Computed values

According to HSE, Na2TlCl5 (space group I4mm) has an energy of formation of -1.3 eV/atom. According to r²SCAN, Ta4CoNi3Si4 (space group Pmm2) has a density of 9.894 g/cm³, a mean distance to the nearest neighbour of 2.384 Å, a lattice constant a of 3.945 Å, a lattice constant b of 3.968 Å, a lattice constant c of 11.48 Å and a mean distance from the Ta site to its first shell of neighbours of 2.690 Å. At the MACE-MPA-0 (machine-learned potential) level, Li2Cu2O3 (space group I41/amd) shows a volume of 12 Å³/atom. According to HSE, Mg2GeS4 (space group P-3m1) (on the lattice of Mg2SiS4) has a theoretical band gap of 2.9 eV. At the HSE level, NaFeO6I (space group P312) (at 5 GPa) shows a reflectance at 589 nm of 12.98 %, a refractive index at 589 nm of 2.127, an extinction coefficient at 589 nm of 0.000, a refractive index at 193 nm of 2.198 and an extinction coefficient at 193 nm of 0.852. At the r²SCAN level, Na2MnS2 (space group Ibam) (remark: not the ground state) shows a bulk modulus of 33 GPa. According to HSE, Cr7Ge (space group Pm-3) (-2% biaxial strain in the (111) plane) has a volume of 11 Å³/atom. According to r2SCAN+rVV10, AlNbRu2Co2 (space group Imm2) has a density of states within about 0.2 eV of the Fermi level of 0.907 states/eV per atom.